First-principles data

Task: estimate the r2SCAN+rVV10 result for tetragonal HfTaTe (#129).
Answer: modulus of elasticity in shear 42 GPa and Young's modulus E 103 GPa

Q: What does DFT-HSE06 give for half-Heusler TiIrAs (#216)?
A: The theoretical Eg^dir is 1.66 eV, the crystal density is 10.31 g cm⁻³ and the energy relative to competing phases is -137 meV/atom.

Task: estimate the r2SCANh result for monoclinic KNaGe2O5 (#14).
Answer: volume 15.7 Å^3/atom

Task: estimate the DFT-PBEsol result for rhombohedral lanthanum aluminum oxide (#167) (face: (0 1 2)).
Answer: contribution of {012} to the surface area of the equilibrium crystal shape (ECS) 0.0 %